Computed values

HSE gives MoCoPt6 (P4/mmm) (remark: not the ground state) a total magnetic moment per atom of 0.0 μB per atom.